Simulation summary

| Compound | Space group | Theory | Result |
|---|---|---|---|
| Pd5Se2 | C2/c | r2SCAN | N_4d(EF) of Pd in states/(eV·Pd atom) 0.44; N_4p(EF) of Se in states/(eV·Se atom) 0.51 |
| SrLaPt | P4/mmm | r2SCAN | N_4d(EF) of Sr in states/(eV·Sr atom) 0.48; N_5d(EF) of La in states/(eV·La atom) 0.99; N_4f(EF) of La in states/(eV·La atom) 0.096; N_5d(EF) of Pt in states/(eV·Pt atom) 0.072 |
| Ca6YSe8 | Fm-3m | r²SCAN+rVV10 | N_3d(EF) of Ca in states/(eV·Ca atom) 0.060; N_4d(EF) of Y in states/(eV·Y atom) 0.037; N_4p(EF) of Se in states/(eV·Se atom) 0.84 |
| Pu2CuSi2 | C2/m | r2SCAN | N_6d(EF) of Pu in states/(eV·Pu atom) 0.26; N_5f(EF) of Pu in states/(eV·Pu atom) 1.22; N_3d(EF) of Cu in states/(eV·Cu atom) 0.063; N_3p(EF) of Si in states/(eV·Si atom) 0.15 |
| Y3Pt2ZnIn3 | P-62m | r2SCAN | N_4d(EF) of Y in states/(eV·Y atom) 0.48; N_5d(EF) of Pt in states/(eV·Pt atom) 0.15; N_3d(EF) of Zn in states/(eV·Zn atom) 0.008; N_5s(EF) of In in states/(eV·In atom) 0.038; N_5p(EF) of In in states/(eV·In atom) 0.31 |
| PdPt3Sb2 | C2/m | r2SCAN | N_4d(EF) of Pd in states/(eV·Pd atom) 0.20; N_5d(EF) of Pt in states/(eV·Pt atom) 0.26; N_5s(EF) of Sb in states/(eV·Sb atom) 0.083; N_5p(EF) of Sb in states/(eV·Sb atom) 0.29 |
| TaNb2Mo | F-43m | r2SCAN | N_5d(EF) of Ta in states/(eV·Ta atom) 0.83; N_4d(EF) of Nb in states/(eV·Nb atom) 1.01; N_4d(EF) of Mo in states/(eV·Mo atom) 0.83 |
| LaNi2Ge | R-3m | r2SCAN | N_5d(EF) of La in states/(eV·La atom) 0.67; N_4f(EF) of La in states/(eV·La atom) 0.062; N_3d(EF) of Ni in states/(eV·Ni atom) 0.52; N_4s(EF) of Ge in states/(eV·Ge atom) 0.018; N_4p(EF) of Ge in states/(eV·Ge atom) 0.38 |
| BaFeP | P4/nmm | r²SCAN+rVV10 | N_5d(EF) of Ba in states/(eV·Ba atom) 0.70; N_3d(EF) of Fe in states/(eV·Fe atom) 0.75; N_3p(EF) of P in states/(eV·P atom) 0.11 |
| Ca2Sc2Ge2O | I4/mmm | r2SCAN | N_3d(EF) of Ca in states/(eV·Ca atom) 0.024; N_3d(EF) of Sc in states/(eV·Sc atom) 0.13; N_4s(EF) of Ge in states/(eV·Ge atom) 0.005; N_4p(EF) of Ge in states/(eV·Ge atom) 0.15; N_2p(EF) of O in states/(eV·O atom) 0.018 |
| Mg6Pd2Pt | P-3m1 | r2SCAN | N_4d(EF) of Pd in states/(eV·Pd atom) 0.15; N_5d(EF) of Pt in states/(eV·Pt atom) 0.20 |
| MgGaAl4 | Cmmm | r2SCAN | N_4s(EF) of Ga in states/(eV·Ga atom) 0.092; N_4p(EF) of Ga in states/(eV·Ga atom) 0.34; N_3p(EF) of Al in states/(eV·Al atom) 0.26 |
| CoNiP | F-43m | r2SCAN | N_3d(EF) of Co in states/(eV·Co atom) 0.52; N_3d(EF) of Ni in states/(eV·Ni atom) 0.35; N_3p(EF) of P in states/(eV·P atom) 0.23 |
| SrAuGe | Pmmm | r2SCAN | N_4d(EF) of Sr in states/(eV·Sr atom) 0.40; N_5d(EF) of Au in states/(eV·Au atom) 0.083; N_4s(EF) of Ge in states/(eV·Ge atom) 0.036; N_4p(EF) of Ge in states/(eV·Ge atom) 0.58 |
| Fe3Rh | Fm-3m | r2SCAN | N_3d(EF) of Fe in states/(eV·Fe atom) 0.24; N_4d(EF) of Rh in states/(eV·Rh atom) 0.19 |
| CaSnSb | Cmcm | r²SCAN+rVV10 | N_3d(EF) of Ca in states/(eV·Ca atom) 0.28; N_5s(EF) of Sn in states/(eV·Sn atom) 0.055; N_5p(EF) of Sn in states/(eV·Sn atom) 0.55; N_5s(EF) of Sb in states/(eV·Sb atom) 0.035; N_5p(EF) of Sb in states/(eV·Sb atom) 0.31 |
| Sc6Co2Cu | Immm | r2SCAN | N_3d(EF) of Sc in states/(eV·Sc atom) 0.97; N_3d(EF) of Co in states/(eV·Co atom) 0.55; N_3d(EF) of Cu in states/(eV·Cu atom) 0.13 |
| Sc2AlB6 | Pbam | r2SCAN | N_3d(EF) of Sc in states/(eV·Sc atom) 0.37; N_3p(EF) of Al in states/(eV·Al atom) 0.037; N_2p(EF) of B in states/(eV·B atom) 0.091 |
| CaPd4Pt2 | I4/mmm | r2SCAN | N_3d(EF) of Ca in states/(eV·Ca atom) 0.086; N_4d(EF) of Pd in states/(eV·Pd atom) 0.89; N_5d(EF) of Pt in states/(eV·Pt atom) 1.27 |
| Ti3Ir | Fm-3m | r2SCAN | N_3d(EF) of Ti in states/(eV·Ti atom) 0.56; N_5d(EF) of Ir in states/(eV·Ir atom) 0.11 |
| LaCo2Ga2 | I4/mmm | r2SCAN | N_5d(EF) of La in states/(eV·La atom) 0.67; N_4f(EF) of La in states/(eV·La atom) 0.077; N_3d(EF) of Co in states/(eV·Co atom) 0.63; N_4s(EF) of Ga in states/(eV·Ga atom) 0.053; N_4p(EF) of Ga in states/(eV·Ga atom) 0.31 |
| Ti2MnNiIr2Ga2 | P-4m2 | r2SCAN | N_3d(EF) of Ti in states/(eV·Ti atom) 0.53; N_3d(EF) of Mn in states/(eV·Mn atom) 0.54; N_3d(EF) of Ni in states/(eV·Ni atom) 0.35; N_5d(EF) of Ir in states/(eV·Ir atom) 0.22; N_4s(EF) of Ga in states/(eV·Ga atom) 0.015; N_4p(EF) of Ga in states/(eV·Ga atom) 0.15 |
| CoPtAsO6 | P-31c | r²SCAN+U | N_3d(EF) of Co in states/(eV·Co atom) 0.39; N_5d(EF) of Pt in states/(eV·Pt atom) 0.70; N_4s(EF) of As in states/(eV·As atom) 0.007; N_4p(EF) of As in states/(eV·As atom) 0.013; N_2p(EF) of O in states/(eV·O atom) 0.33 |
| Ba2Ag3Ga4Sn | P-4m2 | r2SCAN | N_5d(EF) of Ba in states/(eV·Ba atom) 0.60; N_4d(EF) of Ag in states/(eV·Ag atom) 0.072; N_4s(EF) of Ga in states/(eV·Ga atom) 0.049; N_4p(EF) of Ga in states/(eV·Ga atom) 0.61; N_5s(EF) of Sn in states/(eV·Sn atom) 0.043; N_5p(EF) of Sn in states/(eV·Sn atom) 0.25 |